Task: estimate the r²SCAN result for Mo6 Ni7 (R-3m, #166).
Answer: density of states N(E) averaged over approximately EF ± 0.4 eV 1.134 states/eV per atom

Q: What does r²SCAN give for Cd3 Se5 Sn3 Te1 (P4mm, #99) (fixed Sn3Ge3Se5Te cell)?
A: The density of states N(E) averaged over approximately EF ± 0.4 eV is 0.149 states/eV per atom.